Computed values

TlGaP2S7 (C2)
functional: r2SCAN
electron effective mass: 1.40 electron masses

SmYS2Br2 (Pmm2)
functional: r²SCAN+rVV10
electron effective mass: 0.98 electron masses

CeBiNSe2 (P4/nmm)
functional: r²SCAN+rVV10
electron effective mass: 0.22 electron masses

Na4PdIn3O8 (C2/m)
functional: r2SCAN
electron effective mass: 1.60 electron masses

NaP15 (P-1)
functional: r²SCAN+rVV10
electron effective mass: 1.00 electron masses

barium tin tetrafluoride (Cmcm)
functional: r2SCAN
electron effective mass: 1.50 electron masses

MgGe2Br6 (C2/m)
functional: r²SCAN+rVV10
electron effective mass: 0.52 electron masses

CsRb(BH4)2 (P-3m1)
functional: r2SCAN
electron effective mass: 0.65 electron masses

tantalum(IV) oxide (I4_1/a)
functional: r2SCAN
electron effective mass: 2.10 electron masses

C16H8S4Se4 (P-1)
functional: r²SCAN+rVV10
electron effective mass: 2.40 electron masses

NaLi2Sc3S6 (C2/m)
functional: r2SCAN
electron effective mass: 0.67 electron masses

LiGdPo2 (R-3m)
functional: r²SCAN+rVV10
electron effective mass: 0.46 electron masses

C10H15N9Zn (P-1)
functional: r²SCAN+rVV10
electron effective mass: 16.00 electron masses

Ba3CaSn2 (Ibam)
functional: r2SCAN
electron effective mass: 0.22 electron masses

gillespite-type SrCrSi4O10
functional: r²SCAN+U
electron effective mass: 0.67 electron masses

TlAgHgS2 (C2/m)
functional: r²SCAN+rVV10
electron effective mass: 0.20 electron masses

Pb2ZnNpO8 (Cmmm)
functional: r2SCAN
electron effective mass: 1.70 electron masses

BaCeP2 (R-3m)
functional: r²SCAN+rVV10
electron effective mass: 12.00 electron masses

C24H32N8O6S2 (P-1)
functional: r²SCAN+rVV10
electron effective mass: 19.00 electron masses

BaLaAs2Se6 (P2_1/c)
functional: r²SCAN+rVV10
electron effective mass: 0.78 electron masses

Mg2UTeO8 (Cmmm)
functional: r2SCAN
electron effective mass: 25.00 electron masses

Ca4BiAsI2 (P2/m)
functional: r²SCAN+rVV10
electron effective mass: 0.47 electron masses

CsRbNa2S2 (P4mm)
functional: r²SCAN+rVV10
electron effective mass: 0.31 electron masses

Sr3Cr2O8 (C2)
functional: r²SCAN+U
electron effective mass: 7.30 electron masses